As₂BiFeO₈ (space group #119)
functional: r2SCAN + SOC
MAE per unit volume: 0.044 MJ/m³
magnetocrystalline anisotropy (MCA): 0.042 meV per magnetic atom

MnRu₃ (space group #59)
functional: r2SCAN + SOC
MAE per unit volume: 0.39 MJ/m³
magnetocrystalline anisotropy (MCA): 0.13 meV per magnetic atom